Simulation summary

amorphous SiO2 with 4.1 OH per 100 Å² of surface, reaction butanal → C4H8O* (in which the surface's O-Si bond parts), 1.45 nm² periodic slab, gas held at 10 Pa / transition-state theory on rev-vdW-DF2//r2SCAN+rVV10 (remark: this method missed its lab check on sticking probabilities; one patch of a glass that a learned potential made; the slab has a lower form; with estimated vibrations) / Arrhenius activation energy of the reaction from the adsorbed state (250 °C): 1.89 eV / log10 of the rate constant of the reaction from the adsorbed state in s⁻¹ (250 °C): -6.2 / log10 of the reverse rate constant in s⁻¹ (250 °C): -7.3 / log10 of the reaction probability per collision (250 °C): -14.3